First-principles data

* CdHg4SSe4 in F222, mercury-site gallium (Ga_{Hg}) (next to 4 Se), 1 in 12: hybrid DFT (HSE06) computed energy of the lowest unoccupied state relative to the highest occupied state 0.000 eV